Calculated properties

HSE run on orthorhombic K2AgSb (Cmcm) finished: calculated Eg^dir = 1.94 eV, volumetric mass density = 3.65 g/cm³, energy above the lowest-energy combination of other phases = -33 meV per atom
HSE run on Rh2I5Cl (Cc) finished: calculated band gap = 2.05 eV
r2SCAN+rVV10 run on K4Li6Cd2S7 (I-4m2) finished: volumetric mass density = 2.70 g/cm³, energy above the lowest-energy combination of other phases = 49 meV per atom, cohesive energy = 3.27 eV/atom
r2SCAN+rVV10 run on rhombohedral Ta3WS8 (R3m) finished: V/N = 19.1 A^3/atom
GGA-PBE run on rhombohedral AlAsO3 (aluminum arsenite) (R-3) finished: magnetization M = 0.00 μ_B/atom
r²SCAN run on hexagonal LuCuSi (P63mc) finished: G = 65 GPa, Young's modulus (Y) = 161 GPa
GGA-PBE run on SrRhAl2 (Cmcm) finished: heat of formation = -0.62 eV/atom
HSE run on cubic potassium hexabromostannate finished: calculated band gap = 1.98 eV
GGA-PBE run on tetragonal SrRu2C2 (I4/mmm) finished: V/N = 15.5 A^3/atom
GGA-PBE run on orthorhombic Nb2VPt (Ama2) finished: V/N = 16.4 A^3/atom
r²SCAN run on monoclinic Pa2VO6 (C2/c), element: Li finished: average Li binding energy at interstitial sites = 0.25 eV/atom, V_avg for Li intercalation = 0.25 V, volumetric swelling on lithium uptake = 2.7 %, lithium uptake in atoms per formula unit = 0.5, energy above competing phases after full Li insertion = 68 meV per atom
r2SCAN+rVV10 run on orthorhombic S2Br2 (disulfur dibromide) (Aea2) finished: volumetric mass density = 3.26 g/cm³, energy above the lowest-energy combination of other phases = -22 meV per atom, cohesive energy = 2.33 eV/atom